Calculated properties

crystal  symmetry  case  method  remark  surface energy [J/m²]
Bi1 Ca3 N1(10-12) surface  P6₃/mmc  -  r2SCAN+rVV10  -  1.04
Au2 F8 Pb1(0 1 0) surface  P-1  -  r2SCAN+rVV10  -  0.37
Hf7ZrO16  I-4m2  (101) surface  r2SCAN+rVV10  -  1.57
Bi1 In1 Te2(10-14) surface  R-3m  -  r2SCAN+rVV10  -  0.36
Al8GeO14  Pmc21  (012) surface  DFT (r2SCAN)  may be polar  1.59
Gd1 Mg1 Sn1(1 1 4) surface  I4/mmm  -  DFT (r2SCAN)  -  1.01
Ca2 In1 Pd2(1 1 0) surface  C2/c  -  DFT (r2SCAN)  -  0.92
chalcopyrite ZnGeSb₂(1 1 6) surface  -  -  r2SCAN+rVV10  -  0.70
LuCu4In  P63mc  (0001) surface  DFT (r2SCAN)  -  1.52
B1 Ba1 F5(1 1 1) surface  Pmn2₁  -  DFT (r2SCAN)  -  0.32
NaCl-type PbTe(2 1 0) surface  -  -  DFT (r2SCAN)  -  0.29
Er2 Ga1 S1(1 0 1) surface  Cmcm  -  r2SCAN+rVV10  -  1.16